La2ScAlO6 (R-3) by PBEsol -> formation energy -3.5 eV per atom